First-principles data

## Al2 Ca1 Mg2 N4 (Cm), calculated at 600 K
r²SCAN results
third-order force as a percentage of the second-order force for classical thermal displacements: 20
four-phonon scattering as a percentage of all scattering of heat-carrying phonons: 13
off-diagonal contribution to lattice thermal conductivity in percent: 9

## B2 In1 O6 Y1 (R-3), calculated at 300 K
r²SCAN results
third-order force as a percentage of the second-order force for classical thermal displacements: 14
four-phonon scattering as a percentage of all scattering of heat-carrying phonons: 5
off-diagonal contribution to lattice thermal conductivity in percent: 3

## La4 Mg1 O13 Si3 (P63), calculated at 300 K
r²SCAN results
third-order force as a percentage of the second-order force for classical thermal displacements: 14
four-phonon scattering as a percentage of all scattering of heat-carrying phonons: 8
off-diagonal contribution to lattice thermal conductivity in percent: 34

## Al1 Ba1 La1 O4 (P212121), calculated at 600 K
r²SCAN results
third-order force as a percentage of the second-order force for classical thermal displacements: 22
four-phonon scattering as a percentage of all scattering of heat-carrying phonons: 12
off-diagonal contribution to lattice thermal conductivity in percent: 39

## Pd17Se15 (Pm-3m), at 300 K
r²SCAN results
third-order force as a percentage of the second-order force for classical thermal displacements: 20
four-phonon scattering as a percentage of all scattering of heat-carrying phonons: 11
off-diagonal contribution to lattice thermal conductivity in percent: 22

## Al2 Ca1 Se4 (Cccm), calculated at 600 K
r2SCAN+rVV10 results
third-order force as a percentage of the second-order force for classical thermal displacements: 23
four-phonon scattering as a percentage of all scattering of heat-carrying phonons: 17
off-diagonal contribution to lattice thermal conductivity in percent: 18

## Ga1 O6 Sc3 (Cmc21), calculated at 600 K
r²SCAN results
third-order force as a percentage of the second-order force for classical thermal displacements: 21
four-phonon scattering as a percentage of all scattering of heat-carrying phonons: 13
off-diagonal contribution to lattice thermal conductivity in percent: 37

## karrooite (magnesium dititanate) (Cmcm), calculated at 600 K
r²SCAN results
third-order force as a percentage of the second-order force for classical thermal displacements: 19
four-phonon scattering as a percentage of all scattering of heat-carrying phonons: 14
off-diagonal contribution to lattice thermal conductivity in percent: 21